compound, symmetry, case, functional, remark, result
(10-10)-oriented Zr6CO2 surface, P-31m, 19.5 Å thick layer, r2SCAN+rVV10, doubtful: it includes the strain energy of another functional's geometry, surface energy per unit area 1.89 J/m2
UN2, Fm-3m, "O substituting for N, 1 in 32", PBEsol, -, a-axis length 5.227 Å; average nearest-neighbor distance at the 4-coordinate dopant site 2.302 Å; change in cell volume per atom 0.135 %